Calculations on a slab model of the (100) surface of Ag2Sn intermetallic (roughly 7 Å in thickness, outermost Sn sites occupied by Zr) with N12 yield a work function Φ of 3.4 eV. With HSE06 hybrid DFT, we obtain for the (010) surface of Ru2Si [Pnma] (4.0 Å film) (remark: doubtful: it includes the strain energy of another functional's geometry) a γ_surf of 2.5 J m⁻². With TM, we obtain for the (100) surface of Ca2Au2Cu [Immm] (4.2 Å film) (remark: doubtful) a work function Φ of 3.3 eV. With DFT-LDA, we obtain for a Zr_Ru center in ruthenium dioxide [No. 136] (1-in-8 replacement) a density of electronic states g(E) within roughly 0.4 eV on either side of the Fermi level of 0.660 states/eV per atom. With WC, we obtain for Ti substituting for In in zinc-blende InSb [F-43m] (1 in 16) (remark: doubtful: the moment doesn't fit the electron count, so bands are partly filled on this k-mesh) a total spin magnetic moment of the cell of 0.750 μ_B and a largest local magnetic moment (spin contribution) of 0.870 μ_B. With DD-r²SCANH, we obtain for LiBaSb (lithium barium antimonide) [No. 194] a calculated maximum bandgap in the neighbourhood of the Fermi energy of 1.538 eV and a calculated energy gap between occupied and unoccupied states of 1.538 eV. With optB88-vdW, we obtain for the (010) face of Hf5ZrRu6 intermetallic [No. 65] (6.8 Å slab) (remark: doubtful: it includes the strain energy of another functional's geometry) a γ_surf of 2.5 J m⁻². Calculations on ZrTi4Pt intermetallic [No. 65] with r2SCAN meta-GGA yield a density of electronic states g(E) within roughly 0.4 eV on either side of the Fermi level of 1.155 states/eV per atom and an E_mix (ref. Ti5Pt and Zr5Pt, both Cmmm) of 2.668 meV/atom. Calculations on Fe3IrSi4 [R3] with PBEsol+DMFT yield a largest long-lived d-shell local moment in the paramagnetic state of 0.446 μ_B and a maximum instantaneous local moment of a d shell of 1.653 μ_B. With HSE06 hybrid DFT, we obtain for a (11-20)-oriented La4N2O surface [No. 166] (7.2 Å slab) a calculated electronic band gap of 0.0 eV. Calculations on a neutral Se vacancy (3-fold site) in Tl2ZrSe3 [P21/m] (24-atom cell, from the pure elements) with PET-OMat-S (machine-learned potential) yield a formation energy E_f of 3.0 eV. With GGA-PBEsol, we obtain for Si5CGe4 [No. 82] a mean atomic volume of 18 Å³ per atom.